CH$_3$CCH(ads) → CH$_2$CCH(ads) + H(ads) on Al-terminated RuAl(100)
functional: harmonic transition-state theory on r2SCAN+rVV10//rev-vdW-DF2
remark: the same calculation in rev-vdW-DF2 missed its lab check on barriers; the program warned about an electronic state
log10 k$_{fwd}$ (s⁻¹) at 200 °C: -1.8
log10 k$_{fwd}$ (s⁻¹) at 300 °C: 0.7
log10 k$_{fwd}$ (s⁻¹) at 400 °C: 2.5

transition state of the gas-phase abstraction Rh(cod)Cp + CH3 → Rh(cyclo[CH2CH2CHCHCH2CHCHCH])Cp + CH4, doublet path; cod: 1,5-cyclooctadiene
functional: ωB97X-D3(BJ)
imag. freq. (abs. value): 1560 cm^-1
sum of Hirshfeld atomic charges Σq over the fragment from reactant 1: 0.03 e
net spin population (α − β) on the first reactant moiety: 0.45

gaseous SiCl2(OiPr)⁻, singlet, anion of: dichloro(isopropoxo)silicon
functional: ωB97X-D3(BJ)
Si–Cl distance (center to ligand): 2.247 Å
distance between Si and O: 1.685 Å
∠Cl–Si–Cl: 95 deg
angle Cl-Si-O: 98 deg

zinc-blende InP in F-43m, interstitial P, charge 0, spin 1/2, about Cs symmetry, nucleus: P with 4 In at 2.52 to 2.56 Å, 4.16 Å from the atom with the most spin, mean of 2 alike
functional: DD-PBE0 on HSE06 geometries
remark: the isotropic part lacks core polarization
A$_{iso}$(³¹P): 27.2 MHz
axial hyperfine parameter b of phosphorus-31 (with A∥ = a + 2b): 3.87 MHz

hydrogen-passivated silicon (110) surface outside the reaction site, reaction SiH4(g) → SiH3* + H* (dissociative adsorption; SiH3 goes to the Ge atom and H to the Si atom) at two bonded surface atoms (bare Si and bare Ge), periodic surface cell, 1.25 nm²
functional: RPBE//r2SCAN+rVV10
remark: not checked against measurements
reactant adsorption energy (negative if bound): 0.17 eV
energy change on going from the separated reactants to the product: -1.30 eV

clean W(110), methoxo(methyl)bis(methylcyclopentadienyl)hafnium adsorbed on a full inhibitor layer of butylphosphonic acid (bound by BuPO3H2 → PC4H10O3* + ½ H2; 5.4 per nm²), less one molecule per cell,, surface cell area 1.48 nm², p = 10 Pa
functional: transition-state theory on optB88-vdW//r2SCAN+rVV10
remark: not checked against measurements; the reference layer relaxed to a lower form; with estimated vibrations
log10 θ$_{eq}$ of the intact molecule at 250 °C, neglecting reactions: -7.4

Ti(NH)Cl$_3$*-to-Ti(HCl)NCl$_2$* step over the N/Ti-terminated TiN(100) facet
functional: rev-vdW-DF2
remark: this method missed its lab check
activation energy (E$_a$) relative to the adsorbed reactant state: 2.50 eV

cyclic CH$_2$CH$_2$CH$_2$CH$_2$CH$_2$ adsorbed on the Co(0001) surface
functional: rev-vdW-DF2
remark: this method missed its lab check on binding energies
harmonic-oscillator adsorption free energy at 10 Pa, 200 °C: 0.61 eV
harmonic-oscillator adsorption free energy at 10 Pa, 300 °C: 0.85 eV
harmonic-oscillator adsorption free energy at 10 Pa, 400 °C: 1.07 eV

4H-carborundum in P6$_3$mc, no. 186, In at the C position (In$_{C}$), polytype 4H, C h-site, defect charge +2, spin 2S = 3
functional: HSE06 (partly with r2SCAN force constants) + T-matrix
remark: not checked against measurements; the defect's scattering is probably a little low; a weak resonance can come from the cell's size; leaves out scattering by the defect's spin or reorientation; from a small supercell, whose images affect the defect strongly
phonon-scattering resonance frequency f$_{res}$: 2.9 THz

NH$_2$/NH-terminated β-Si$_3$N$_4$(0001) (6.0 NH$_2$ nm⁻², 6.0 NH nm⁻²), band of the antisymmetric N-H stretch of hydrogen-bonded NH2 bonded to Si (one mode per cell) at the reacting site after the step N-H* + MoCl5 → N-MoCl4* + HCl, supercell cross-section 1.5 nm²
functional: GGA-PBEsol
remark: not checked against measurements; the product may have lower forms
infrared intensity per cell for polarization perpendicular to the surface: 30 km/mol

α-phase Al$_2$O$_3$(0001) surface after hydroxylation, with an areal density of bridging OH of 15.3 nm⁻², reaction O-H* + O-TiCl3* → (O)2TiCl2* + HCl (later ligand exchange; following O-H* + TiCl4 → O-TiCl3* + HCl; the grafted Ti is bonded to one O and two OH of the surface), periodic surface cell, 1.37 nm²
functional: HSE06-D3(BJ)//r2SCAN+rVV10
remark: not checked against measurements
reaction energy with products at infinite separation: 1.32 eV
surface reaction energy excluding product desorption: 0.73 eV
desorption energy of the gaseous product: 0.59 eV

ZrO$_2$:Sc (Pca2₁, 6.25% cation-site substitution, 1.56% of O sites vacant for charge balance), polar-phase (001) in-plane lattice, ε$_∥$ = +3%, this phase in its lowest-energy epitaxial orientation, single quasirandom Zr$_{30}$Sc$_2$O$_{63}$ supercell
functional: r2SCAN+rVV10
remark: not checked against measurements
energy relative to the polar orthorhombic Pca2_1 film: -23.2 meV per formula unit